1. GaAu2Sc2 [#127]: r²SCAN mean Bader charge (Sc) 1.66 e, mean Bader charge (Au) -1.54 e, mean Bader charge (Ga) -0.23 e
2. SrN2H6Br2 [#12]: r²SCAN+rVV10 mean Bader charge (Sr) 1.61 e, mean Bader charge (N) -1.22 e, mean Bader charge (H) 0.40 e, mean Bader charge (Br) -0.79 e
3. AgSr2Ge3 [#69]: r²SCAN mean Bader charge (Sr) 1.40 e, mean Bader charge (Ag) -0.56 e, mean Bader charge (Ge) -0.75 e
4. PdPt7Ge2Bi2 [#139]: r²SCAN mean Bader charge (Pd) 0.19 e, mean Bader charge (Pt) -0.44 e, mean Bader charge (Ge) 0.75 e, mean Bader charge (Bi) 0.70 e
5. RaMg2As2O8 [#148]: r²SCAN mean Bader charge (Ra) 1.73 e, mean Bader charge (Mg) 1.77 e, mean Bader charge (As) 2.81 e, mean Bader charge (O) -1.36 e
6. Sn4Ti6Gd [#166]: r²SCAN mean Bader charge (Gd) 1.40 e, mean Bader charge (Ti) 0.83 e, mean Bader charge (Sn) -1.60 e
7. GaPtTh [#189]: r²SCAN mean Bader charge (Th) 1.80 e, mean Bader charge (Pt) -1.78 e, mean Bader charge (Ga) -0.02 e
8. ordered Rb0.5Li0.5GaBr4 [#148]: r²SCAN+rVV10 mean Bader charge (Rb) 0.88 e, mean Bader charge (Li) 0.92 e, mean Bader charge (Ga) 1.40 e, mean Bader charge (Br) -0.58 e
9. Ba2AcSbO6 [C2/m]: r²SCAN mean Bader charge (Ba) 1.58 e, mean Bader charge (Ac) 2.23 e, mean Bader charge (Sb) 3.02 e, mean Bader charge (O) -1.40 e
10. Ga2Au4ScCa [#166]: r²SCAN mean Bader charge (Ca) 1.43 e, mean Bader charge (Sc) 1.67 e, mean Bader charge (Au) -0.97 e, mean Bader charge (Ga) 0.39 e
11. NaBiC2O6 [#15]: r²SCAN mean Bader charge (Na) 0.91 e, mean Bader charge (Bi) 2.09 e, mean Bader charge (C) 2.35 e, mean Bader charge (O) -1.28 e
12. 6H-MoCr2Ba3O9: r²SCAN+U mean Bader charge (Ba) 1.60 e, mean Bader charge (Cr) 1.83 e, mean Bader charge (Mo) 2.84 e, mean Bader charge (O) -1.26 e
13. CdHg2TeSe2 [#36]: r²SCAN+rVV10 mean Bader charge (Hg) 0.38 e, mean Bader charge (Cd) 0.70 e, mean Bader charge (Te) -0.38 e, mean Bader charge (Se) -0.54 e
14. GaMg4Ba5 [#123]: r²SCAN mean Bader charge (Ba) 0.94 e, mean Bader charge (Mg) -0.84 e, mean Bader charge (Ga) -1.35 e
15. C6H4ClCu2N5 [#9]: r²SCAN+rVV10 mean Bader charge (Cu) 0.71 e, mean Bader charge (C) 0.33 e, mean Bader charge (N) -0.63 e, mean Bader charge (H) 0.11 e, mean Bader charge (Cl) -0.69 e
16. Mo2V [#63]: r²SCAN mean Bader charge (V) 0.69 e, mean Bader charge (Mo) -0.34 e
17. WTl2Cl6 [#139]: r²SCAN+U+rVV10 mean Bader charge (Tl) 0.80 e, mean Bader charge (W) 2.13 e, mean Bader charge (Cl) -0.62 e
18. PaCa3Na2Te6 [#12]: r²SCAN+rVV10 mean Bader charge (Na) 0.85 e, mean Bader charge (Ca) 1.47 e, mean Bader charge (Pa) 1.95 e, mean Bader charge (Te) -1.35 e
19. PdRb2Br3Cl [#38]: r²SCAN+rVV10 mean Bader charge (Rb) 0.85 e, mean Bader charge (Pd) 0.49 e, mean Bader charge (Br) -0.52 e, mean Bader charge (Cl) -0.62 e
20. Ga4Rh5Nb [#123]: r²SCAN mean Bader charge (Nb) 1.12 e, mean Bader charge (Rh) -0.76 e, mean Bader charge (Ga) 0.67 e
21. Pt3SrO4 [#223]: r²SCAN mean Bader charge (Sr) 1.59 e, mean Bader charge (Pt) 0.81 e, mean Bader charge (O) -1.00 e
22. AlGaYLa [#38]: r²SCAN mean Bader charge (La) 1.26 e, mean Bader charge (Y) 1.50 e, mean Bader charge (Ga) -1.98 e, mean Bader charge (Al) -0.78 e
23. YLuN2 [#166]: r²SCAN mean Bader charge (Lu) 1.95 e, mean Bader charge (Y) 1.96 e, mean Bader charge (N) -1.95 e
24. ordered LiMg0.5Zn0.5PdGa [#115]: r²SCAN mean Bader charge (Li) 0.84 e, mean Bader charge (Mg) 1.54 e, mean Bader charge (Pd) -1.44 e, mean Bader charge (Zn) 0.12 e, mean Bader charge (Ga) -0.23 e